First-principles data

| Compound | System | Functional | Remark | Cartesian interatomic force constant along the bond [eV/Å²] |
|---|---|---|---|---|
| AlN(10-10) with NH2 and H coadsorbed one per site on all first-layer Al and N atoms respectively | band of the antisymmetric C-H stretch of CH3 bonded to C (6 modes per cell) at the reacting site after the step N-H* + Hf(NEtMe)4 → N-Hf(NEtMe)3* + HNEtMe, 0.9 nm² cell | r2SCAN+rVV10 | noisy force constants; the product may have lower forms | 29.7 |